reactant-side complex (gas-phase protolysis, ZrCl3F + HF → ZrCl2F2 + HCl), singlet; r2SCAN-D4//ωB97X-D3(BJ) (remark: not checked against measurements); ΔH(298 K) relative to separated reactants -33.4 kJ/mol
ferroelectric orthorhombic hafnium dioxide, (Sc_Hf–Si_Hf) defect complex, charge 0, spin 1/2, about C1 symmetry, nucleus: O with 1 Si at 1.86 Å and 2 Hf at 2.09 to 2.21 Å, 2.28 Å from the atom with the most spin; HSE06 hybrid DFT (remark: a lower, rearranged state exists; the electron may be partly the host's own); ¹⁷O principal hyperfine coupling constant (smallest in magnitude) -8.27 MHz; intermediate-magnitude principal value of the ¹⁷O hyperfine tensor -8.73 MHz; largest-magnitude principal value of the ¹⁷O hyperfine tensor -98.8 MHz; core spin-polarisation contribution to A_iso(¹⁷O) 25.4 MHz
subsurface interstitial F under the Si/Ti-terminated TiSi(210) surface, axes b < c < a, the most weakly bound atom of an adsorbed layer of 10.3 F atoms/nm² (10 per cell), with the others left on the surface, most stable site 2.15 to 4.3 Å deep; rev-vdW-DF2 (remark: this method missed its lab check on pure metals; reference state: metastable, as a structure with a displaced host atom lies lower); energy relative to adsorbed F 2.44 eV
wurtzite gallium(III) nitride in P63mc, hexagonal, (B_Ga–S_N) defect complex, charge +1, Cs symmetry, local vibrational mode: the 3rd highest of 8; RPBE at r2SCAN's lattice (remark: may lie within the host's longitudinal optical band); harmonic frequency 740 1/cm
regular Ge-Ge bond with an added H atom near the nitrided GeO2/Ge(001) interface, 1.1 Å into the Ge from interface 2; TASK (remark: one site in one model; the passivant doesn't stay bonded at the defect; the defect moves or rebonds away from this site; its depth differs with its charge; the same calculation in HSE06 missed its lab check); (+1/-1) charge transition level above the Ge VBM 0.25 eV
otherwise clean Si(001)-2×1 whose top layer is Ge, band of the Ge-H stretch of GeH bonded to Ge and two Si (one mode per cell) at the reacting site after the step SiH2* → SiH* + H* (bridging neighbouring atoms of two dimers in one row (Ge and Ge)), 2.4 nm² cell; r2SCAN+rVV10 (remark: the product may have lower forms); d_avg of the bonds involved in the stretching mode 1.541 Å; longitudinal interatomic force constant (Cartesian IFC) of the bond 15.0 eV/Å²
gaseous Y(OH), name: hydroxoyttrium; binary-encounter-Bethe (BEB) theory on G0W0 levels//ωB97X-D3(BJ) (remark: not checked against measurements); total electron ionization cross section at 50 eV 8.68 Å²; total electron ionization cross section at 70 eV 8.46 Å²; total electron ionization cross section at 100 eV 7.81 Å²; total electron ionization cross section at 200 eV 5.90 Å²; total electron ionization cross section at 500 eV 3.39 Å²; total electron ionization cross section at 1000 eV 2.04 Å²
Pbcn SnO2 (110) slab model (α-PbO2 prototype, 2 cation layers, no substrate), indexed on a 4.7 × 5.7 × 5.2 Å cell, bare; HSE06 on r2SCAN+rVV10 geometries (remark: not checked against measurements; the k-mesh can miss a band edge); mean electron affinity χ of the two faces, referenced to the bulk conduction band minimum 5.73 eV
amorphous In-Zn oxide (In:Zn = 1:5), O atom (bonded to 4 Zn; 3.97 Å from the defect) at interstitial H (charge +1; as a hydroxyl; nearest metals Zn at 2.4 Å, Zn at 2.4 Å, Zn at 2.6 Å, Zn at 2.6 Å and In at 2.7 Å); LAK on r2SCAN geometries (remark: such values missed their lab check; a learned potential made the glass); ¹⁷O quadrupole coupling constant (C_Q) 1.44 MHz
α-quartz silicon dioxide, (Hf_Si–Hf_Si) defect complex, charge -1, spin 1/2, about C1 symmetry, nucleus: Si with 4 O at 1.58 to 1.63 Å, 5.15 Å from the atom with the most spin; HSE06 hybrid DFT; site spin magnetisation (Voronoi-cell integration) 0.004 electrons; s-projected spin magnetization within the atom's PAW sphere 0.001 electrons; spin-up minus spin-down p occupation in the atom's PAW sphere 0.002 electrons; Nd↑ − Nd↓ in the atom's PAW sphere 0.001 electrons
pristine am-Al2O3 surface, surface O atom (bonded to 2 Al, and to Al of the adsorbate; 0.3 Å below the adsorbate-free surface's top heavy atom) beside intact adsorbed AlCl3, coverage 0.90 per nm²; r2SCAN on r2SCAN+rVV10 geometries (remark: one small patch, and a learned potential made the glass; partly dissociated, with a bond stretched by over 18%; a bond of the surface opens); net Bader charge of the oxygen atom in the ground state -1.66 e; Q_Bader of O (final state, incl. core-hole charge) -0.96 e
protonolysis reaction Ti(CH3)Cl3 + HN(CH3)2 → Ti(N(CH3)2)(CH3)Cl2 + HCl in the gas phase; transition-state theory with Eckart tunneling on ωB97M-V//ωB97X-D3(BJ) (remark: this method missed its lab check on rates); log10 of the high-pressure-limit rate constant (cm³ molecule⁻¹ s⁻¹) at 100 °C -21.7; log10 of the high-pressure-limit rate constant (cm³ molecule⁻¹ s⁻¹) at 200 °C -20.1; log10 of the high-pressure-limit rate constant (cm³ molecule⁻¹ s⁻¹) at 300 °C -19.0; log10 of the high-pressure-limit rate constant (cm³ molecule⁻¹ s⁻¹) at 400 °C -18.3
monoclinic HfO2(010) between Mo(110) electrodes with 5.6 more O per nm², O atom (bonded to 1 Mo at 1.93 Å and 1 Hf at 1.98 Å with an angle of 111°; 2.4 Å from the defect's centre; 2.0 Å into the monoclinic HfO2(010) from the electrode's outer plane) at interstitial H (4.1 Å into the monoclinic HfO2(010) from the electrode's outer plane) in a stack; r2SCAN ΔSCF (remark: atoms' shifts narrowly missed their lab check; one small model of the interface; includes a wider rearrangement of the stack; atoms move off their sites; the shift's zero is unsure by a few tenths of an eV); oxygen 1s core-electron binding energy relative to its average between 3 and 5.5 Å from the metal in defect-free monoclinic HfO2(010) -1.53 eV
bare Ir(111) surface, ordered monolayer of the carboxylic acid C13H26O2 (R-COOH → RCOO* + ½ H2, R = dodecyl), 5.24 molecules per nm², 1 per cell; optB88-vdW on rev-vdW-DF2 geometries (remark: not checked against measurements; a thicker slab probably binds a little more strongly); per-molecule reaction energy ΔEr (from the uncoated surface and gaseous reactant, ΔEr < 0 favorable) -2.10 eV
gas-phase reaction MoCl5(AsH3) → MoCl5 + AsH3; a collision-limit estimate on ωB97M-V//PBE0-D3(BJ) (remark: not checked against measurements; at the collision or kT/h limit); maximum possible log10 k∞ at 300 °C, k∞ in s⁻¹ 13.1
Ge(001)-(2×1) with all other surface sites capped by H, reaction Br* + H* → HBr(g) (recombinative desorption) at facing atoms of two dimer rows (Ge-Br and Ge-H), 2.56 nm² cell; RPBE//r2SCAN+rVV10 (remark: r2SCAN+rVV10 missed its lab check on barriers; a spin crossing wasn't calculated; its electronic state is in doubt); reverse barrier from the adsorbed products 0.02 eV; overall energy barrier including desorption (largest rise from any state to a later one) 2.11 eV